First-principles data

## ZnBeS2 (space group R3m)
r2SCAN meta-GGA results
max. EO coefficient rij: 1.08 pm/V
maximum n³r: 13.0 pm/V
maximum electro-optic figure of merit n³r/ε (ε along the field): 1.68 pm/V

## Ni2SiO4 spinel, O(1s) photoemission peak, reference: IrO2, in space group 136
r2SCAN meta-GGA results
core-level-to-VBM binding energy difference: 529.83 eV
XPS chemical shift: -0.17 eV
ΔBE (initial-state contribution): -2.10 eV
final-state contribution to the core-level shift: 1.93 eV